DFT results

Formula; Symmetry; Case; Method; Remark; Result
NbTaNa2O6; #148; neutral Na-on-Ta antisite defect (Na_{Ta}), 40-atom supercell; GGA-PBE; -; "net spin magnetic moment per cell 4 μB; largest atomic spin magnetic moment 0.377 μB"
PbAg4SrO4; #5; P incorporated on the O sublattice (P_{O}) (3-fold site), 1/12 substitution; r2SCAN+rVV10; -; "net spin magnetic moment per cell 1 μB; largest atomic spin magnetic moment 0.237 μB"
Na6S5O; P3; Sr substituting for Na (9-fold site), 1 in 18; GGA-PBE; doubtful; "net spin magnetic moment per cell 0.333 μB; largest atomic spin magnetic moment 0.069 μB"
SnSSe; -; As incorporated on the Se sublattice (As_{Se}) in a sheet, 14.3% As doping; GGA-PBEsol; doubtful; "net spin magnetic moment per cell 0.377 μB; largest atomic spin magnetic moment 0.044 μB"
Ge2SiN4; Cc; In substituting for Ge (site 1 of 2), 1 in 8; mBJ; -; "net spin magnetic moment per cell 1 μB; largest atomic spin magnetic moment 0.493 μB"
ZrHfSe4; #164; Sb incorporated on the Se sublattice (Sb_{Se}) (next to 3 Hf), 1/16 substitution; PBE+D3(BJ); doubtful; "net spin magnetic moment per cell 0.446 μB; largest atomic spin magnetic moment 0.090 μB"
CuK5Sb2; #166; Ge incorporated on the Sb sublattice (Ge_{Sb}), 1 in every 8, with +1.2% equibiaxial strain parallel to (0001) in the ordered crystal's frame; LDA; -; "net spin magnetic moment per cell 1 μB; largest atomic spin magnetic moment 0.488 μB"
CrZrHfN3; #156; Al incorporated on the Cr sublattice (Al_{Cr}), 1/6 substitution; r2SCAN+rVV10; doubtful; net spin magnetic moment per cell 2.719 μB
AlF3; Pm-3m; neutral F interstitial, 32-atom cell; GGA-PBEsol; -; "net spin magnetic moment per cell 1 μB; largest atomic spin magnetic moment 0.703 μB"
α-Li3N; -; Ni incorporated on the Li sublattice (Ni_{Li}) (6-fold site), 1/24 substitution; HSEsol; -; "net spin magnetic moment per cell 1.001 μB; largest atomic spin magnetic moment 0.922 μB"
KTaO3; Pm-3m; neutral O vacancy, 35-atom cell; GGA-PBE; doubtful: the moment doesn't fit the electron count, so bands are partly filled on this k-mesh; "net spin magnetic moment per cell 1.327 μB; largest atomic spin magnetic moment 0.055 μB"
SnSi4C5; #156; Bi incorporated on the Sn sublattice (Bi_{Sn}), 1/4 substitution; r2SCAN+rVV10; -; "net spin magnetic moment per cell 1 μB; largest atomic spin magnetic moment 0.291 μB"
Sc2InN3; #156; O incorporated on the N sublattice (O_{N}) (next to 4 Sc), 16.7% O doping; vdW-DF; doubtful: the moment doesn't fit the electron count, so bands are partly filled on this k-mesh; "net spin magnetic moment per cell 0.846 μB; largest atomic spin magnetic moment 0.456 μB"
Bi2GdO4I; #123; Y incorporated on the Gd sublattice (Y_{Gd}), 1/4 substitution; GGA-PBEsol; -; "net spin magnetic moment per cell 21 μB; largest atomic spin magnetic moment 6.776 μB"
t-HfO2; -; Cu incorporated on the Hf sublattice (Cu_{Hf}), 1/8 substitution; GGA-PBEsol; -; "net spin magnetic moment per cell 3.001 μB; largest atomic spin magnetic moment 0.968 μB"
Hf3ZrO8; P-42m; neutral Hf vacancy (site 2 of 2), 24-atom cell; revPBE; -; "net spin magnetic moment per cell 4 μB; largest atomic spin magnetic moment 0.695 μB"
Al5Ga3P8; #156; Si incorporated on the P sublattice (Si_{P}) (next to 2 Al and 2 Ga), 1/16 substitution; PBE+D3; doubtful: the moment doesn't fit the electron count, so bands are partly filled on this k-mesh; "net spin magnetic moment per cell 0.554 μB; largest atomic spin magnetic moment 0.217 μB"
SnCd2GeO6; #146; neutral Sn vacancy (V_{Sn}), 40-atom supercell; GGA-PBE; -; "net spin magnetic moment per cell 3.949 μB; largest atomic spin magnetic moment 0.317 μB"
CrO3; #40; P incorporated on the O sublattice (P_{O}) (site 3 of 3), -1.2% equibiaxial strain parallel to (001), P doping level 16.7%; HSE; -; "net spin magnetic moment per cell 5 μB; largest atomic spin magnetic moment 2.175 μB"
BiKTe2; #166; P incorporated on the Te sublattice (P_{Te}), 1-in-14 doping, with -0.8% equibiaxial strain parallel to (0001); LDA; doubtful; "net spin magnetic moment per cell 0.447 μB; largest atomic spin magnetic moment 0.025 μB"
NbLaBa2O6; #12; Cl incorporated on the O sublattice (Cl_{O}) (5-fold site), 16.7% Cl doping; vdW-DF; -; "net spin magnetic moment per cell 0.991 μB; largest atomic spin magnetic moment 0.665 μB"
TiSiC2; #8; P incorporated on the C sublattice (P_{C}) (site 3 of 10), 1/20 substitution; r²SCAN; -; "net spin magnetic moment per cell 1 μB; largest atomic spin magnetic moment 0.111 μB"
Mg2SnSiO6; R3; B substituting for Si, 1 in 4; r2SCAN+D3(BJ); -; "net spin magnetic moment per cell 1 μB; largest atomic spin magnetic moment 0.234 μB"
ZnCd2S3; #156; P incorporated on the S sublattice (P_{S}) (site 6 of 6), 16.7% P doping; LDA; doubtful; "net spin magnetic moment per cell 0.162 μB; largest atomic spin magnetic moment 0.138 μB"
SnSiO4; P-421m; neutral Si vacancy, 24-atom cell; GGA-PBE; -; "net spin magnetic moment per cell 3.969 μB; largest atomic spin magnetic moment 0.494 μB"
Zn2Mg2SSe3; #156; Al incorporated on the Zn sublattice (Al_{Zn}) (next to 4 Se), 12.5% Al doping; HSE; doubtful; "net spin magnetic moment per cell 0.000 μB; largest atomic spin magnetic moment 0.000 μB"
LiPN2; #122; neutral N vacancy (V_{N}), 32-atom supercell; GGA-PBE; -; "net spin magnetic moment per cell 1 μB; largest atomic spin magnetic moment 0.087 μB"
Cd5S3Se2; #8; neutral Cd vacancy (V_{Cd}) (site 1 of 5), 30-atom supercell; GGA-PBE; doubtful; "net spin magnetic moment per cell 0.423 μB; largest atomic spin magnetic moment 0.077 μB"
ReCs2Cl6; #225; neutral Re vacancy (V_{Re}), 36-atom supercell; r²SCAN; -; "net spin magnetic moment per cell 7 μB; largest atomic spin magnetic moment 1.729 μB"
Zn2GeSiN4; Pc; neutral Si vacancy, 32-atom cell; GGA-PBE; doubtful: the moment doesn't fit the electron count, so bands are partly filled on this k-mesh; "net spin magnetic moment per cell 2.209 μB; largest atomic spin magnetic moment 0.705 μB"
Cd6SSe5; #146; Au incorporated on the Cd sublattice (Au_{Cd}) (site 3 of 4), 1/12 substitution; GGA-PBEsol; doubtful; "net spin magnetic moment per cell 0.480 μB; largest atomic spin magnetic moment 0.095 μB"
dolomite-type BaB2TiO6; -; Sb incorporated on the Ti sublattice (Sb_{Ti}), 1/4 substitution; GGA-PBEsol; -; "net spin magnetic moment per cell 0.994 μB; largest atomic spin magnetic moment 0.161 μB"